[r²SCAN with spin–orbit coupling + Boltzmann transport with a constant mean free path] Y₁₁Ni₄In₉ (space group Cmmm), r2SCAN structure, axes c < a < b (remark: the same calculation in r2SCAN missed its lab check; the mean Hall coefficient's sign depends on the scattering that is assumed; so anisotropic that a polycrystal's value can lie far from the mean): ordinary R_H at 295 K (H ∥ a, low-field limit, negative if electron-like) = -4.18 ×10⁻¹⁰ m³/C, low-field Hall coefficient R_0 for H ∥ b at T = 295 K = -4.01 ×10⁻¹⁰ m³/C, low-field ordinary R_H (295 K, H ∥ c) = 19.0 ×10⁻¹⁰ m³/C, direction-averaged initial slope dρ_H/dB of the ordinary Hall resistivity at 295 K (negative if electron-like) = 3.60 ×10⁻¹⁰ m³/C
[rev-vdW-DF2//r²SCAN+rVV10] clean TiN(100) surface after uptake of 1.4 O atoms/nm², reaction O(g) → O(surface), 0.71 nm² cell (remark: not checked against measurements; a rebuilt layer, which a real surface needn't reach): mean differential reaction energy over the range from zero to this coverage = -6.10 eV
[ωB97X-D3(BJ)] an intermediate of the gas-phase ligand exchange TiBr4 + BCl3 → TiBr3Cl + BBrCl2, singlet, with both the old and the new bonds: relative entropy at 298 K and 1 bar (vs. separated reactants) = -152.3 J/(mol K), net Hirshfeld charge on the first reactant moiety = 0.13 e
[DD-PBE0 on HSE06 geometries] wurtzite aluminum nitride, C-on-N substitution (CN), charge +2, spin 1/2, about Cs symmetry, nucleus: N with 4 Al at 1.84 to 1.91 Å, 3.16 Å from the atom with the most spin, mean of 2 alike (remark: this charge is never the stable one; the ground state is unsure; the sign means little, as η is near 1): ¹⁴N quadrupole coupling constant e²qQ/h = -0.37 MHz
[LAK on r²SCAN geometries] a-InGaZnO₄, O atom (bonded to 2 In, 1 Ga and 1 Zn; 3.38 Å from the defect) at an O vacancy holding one H (charge +1; as H on metal; the missing O was bonded to 1 In, 1 Ga and 2 Zn; nearest metals Zn at 2.1 Å, Ga at 2.1 Å, In at 2.1 Å, Zn at 2.3 Å and Zn at 3.3 Å) (remark: such values missed their lab check; a learned potential made the glass): nuclear quadrupole coupling constant C_Q of ¹⁷O = 3.25 MHz
[r²SCAN-D4//ωB97X-D3(BJ)] gas-phase dissociative ionization e⁻ + CNMe → CN⁺ + CH3 + 2 e⁻, parent molecule: methyl isocyanide: reaction threshold energy from thermochemistry at 0 K = 17.91 eV
[HSE06-D3//r²SCAN+rVV10] WF₆ adsorbed on the clean p(2×2) Si₀.₅Ge₀.₅(100) surface with buckled dimers, coverage 0.82 per nm², reacted: split into WF5 (on Ge and Si) and F (on Si), 1 W-F bond opened (remark: the same calculation in r2SCAN+rVV10 missed its lab check; one random arrangement of the alloy; other products may be lower): E_ads for reactive adsorption from the gas phase (negative if exothermic) = -2.19 eV
[DLPNO-CCSD(T)/CBS//B3LYP-D4 plus ωB97M-V/SMD solvation] process B(OH)₂(OB(OH)₂) + H₂O → B(OH)₃ + B(OH)₃ under aqueous conditions, undissociated molecules at 1 mol/L in pure water, no explicit solvent (remark: checked against only a few measurements): Δ_rG(25 °C) = -17.5 kJ mol⁻¹
[rev-vdW-DF2] reaction Al(CH₃)₂Cl₂* + RhCl₂* → Al(CH₃)Cl₂* + Rh(CH₃)Cl₂* on the Al/Rh-terminated RhAl(110) surface (remark: this method puts whole depositions too far uphill): reaction energy with each species adsorbed separately = -0.23 eV
[r²SCAN+rVV10] bare W(110) slab, reaction HfCp(OMe)3 → C8H13HfO3* + H* (by C-H scission; HfCp(OMe)3 = (cyclopentadienyl)trimethoxohafnium) at a full inhibitor layer of aniline (bound by aniline → C6H6N* + ½ H2; 2.0 per nm²), less one molecule per cell,, 1.48 nm² cell: Bader partial charge on the reacting C atom in the transition-state structure = -0.42 e, Bader partial charge on the reacting H atom in the transition-state structure = -0.14 e
[r²SCAN+rVV10] isolated indium adatom on an unsupported 2H-MoTe₂ monolayer (remark: not checked against measurements): charge-neutral formation energy relative to the elemental solid of In = 1.31 eV
[rev-vdW-DF2] CH₃CH₂CH₂CH adsorbed on the Pt (111) facet: Bader net charge Q_ads = 0.05 e, ΔΦ upon adsorption (1 adsorbate per 1.29 nm²) = -0.62 eV, maximum harmonic vibrational wavenumber of the adsorbate = 3015 1/cm